Calculated properties

* Co$_{8}$WNbTa$_{2}$ (P3m1), neutral antisite niobium on the tantalum sublattice (Nb$_{Ta}$) (next to 12 Co, 3 Ta and 1 W), 36-atom simulation cell, with respect to the elemental phases: PBEsol defect formation energy 0.2 eV
* Sc$_{5}$SiSe$_{2}$S$_{2}$ (C2/m): PBEsol density of states within about 0.4 eV of the Fermi energy 0.433 states/eV per atom, G$_{VRH}$ 56.68 GPa, Hill-averaged Young's modulus 141.6 GPa, maximum phonon frequency at Γ (simulation cell) 377.1 1/cm, enthalpy of mixing ΔH$_{mix}$ from the I4/m end members Sc$_{5}$SiSe$_{4}$ and Sc$_{5}$SiS$_{4}$ 9.181 meV per atom, ν (Hill average) 0.249